HSE06 gives Cu2MgO4Zn (Pmm2) (remark: doubtful) a max. atomic spin moment m_s of 0.690 μ_B.
r2SCAN+rVV10 predicts that AcBa2Cl2LaO4 (Amm2) (remark: doubtful) has a hole effective mass m_h* harmonically averaged over directions of 3.293 m₀.
rev-vdW-DF2 gives hafnium tungstate (P-3m1) a formation energy of -2.63 eV per atom.
r2SCAN predicts that Mg2Hg3Se5 (I-4m2) has an electron effective mass m* of 0.08 m₀.
HSE06 gives NaIn4I5 (R-3m) (+2.4% biaxial strain in the (0001) plane) a calculated smallest valence-to-conduction band gap at the same k-point of 2.111 eV.
HSE06 gives Cd2Mg3S2Te3 (Cm) a calculated smallest valence-to-conduction band gap at the same k-point of 2.093 eV.
PBEsol+D3 predicts that C6HBr2N3O6 (C2) has a calculated E_g of 2.29 eV.
LDA gives SSe5Si4 (C2/m) (remark: doubtful: it includes the strain energy of another functional's geometry) a formation energy of -0.25 eV per atom.
HSE06 predicts that Bi3NiPt (P21/m) (ε_[001] = +1.5%, uniaxial) has a density of states N(E) averaged over approximately E_F ± 0.2 eV of 0.401 states/eV per atom, a strain energy per atom of 0.409 meV atom⁻¹ and a uniaxial tensile stress (negative in compression) of 0.635 GPa.
HSE12s gives La3MgN (Pmmm) ((010) plane strained biaxially by -3%) a cell volume per atom of 27.4 Å³/atom.
PBEsol gives Zn3HgS2Se2 (R3m) a formation energy of -0.56 eV per atom.
PET-OMAD-S (machine-learned potential) predicts that Ba3Ge2Si2 (Immm) ((001) plane strained biaxially by +2.25%) has a cell volume per atom of 29.3 Å³/atom.